Computed values

PBE0@PBE run on monoclinic PbMgGe₂N₄ (Cm, no. 8), at p = 4 GPa finished: theoretical lowest direct band-gap energy E_dir = 3.066 eV
GGA-PBEsol run on SnZrS₂Se₂, atomically thin sheet, under an in-plane biaxial strain of +2% (remark: doubtful: the gap is so narrow that the bands may be crossed or inverted) finished: theoretical lowest direct band-gap energy E_dir = 0.759 eV